Task: estimate the LDA result for CsRbGeCl₃Br (Amm2).
Answer: hole mass (harmonic mean over directions) 0.231 m_e

Q: What does PET-OMat-S (machine-learned potential) give for the neutral Ba vacancy (V_{Ba}) in Ba₂Ag₄Bi₃Sb (P4̄m2) (pure-element reservoirs, 30-atom supercell)?
A: The formation energy is 3.1 eV.